DFT results

| Formula | Case | Functional | Shortest hydrogen–titanium distance, from the molecule to the surface [angstrom] | net QTAIM (Bader) charge of the adsorbed species [e] |
|---|---|---|---|---|
| clean (100)-oriented TiN surface | H2 adsorbed on a full inhibitor layer of thiophene (bound by thiophene → C4H3S* + ½ H2; 3.9 per nm²), 1.78 nm² cell | r2SCAN+rVV10 | 2.16 | -0.01 |